Task: estimate the PBEsol+D3 result for Cd₂SiO₄(010) (Pbam, no. 55) (4.9 Å film).
Answer: calculated smallest direct gap 0.365 eV

Q: What does LDA give for a freestanding sheet of In₃Ga₃Se₄Te₂ (Cm, no. 8) (2 layers)?
A: The calculated smallest direct gap is 1.006 eV.

Task: estimate the PBE0@PBE result for layered alpha-LiAlO₂(11-20) (7.0 Å film).
Answer: calculated smallest direct gap 5.670 eV

Q: What does HSE06@PBE give for alpha-Ga₂O₃(0001) (11.2 Å film)?
A: The calculated smallest direct gap is 4.586 eV.
When bulk Ga2O3 (α (corundum), R-3c) is measured, the smallest direct gap is 5.3 eV.

Q: What does HSE06@PBE give for the (110) surface of HfSiO4 (I41/amd) (7.0 Å film)?
A: The calculated smallest direct gap is 5.994 eV.

Task: estimate the HSEsol result for ordered Sc₀.₈In₀.₂N(110) (C2/m, no. 12) (12.1 Å film).
Answer: calculated smallest direct gap 1.728 eV

Task: estimate the PBE+D3(BJ) result for a sheet of BiSb7Te12 (R3m) (2 layers).
Answer: calculated smallest direct gap 0.443 eV

Task: estimate the HSE06@PBE result for CsCNO(100) (Pnma, no. 62) (3.9 Å film).
Answer: calculated smallest direct gap 5.708 eV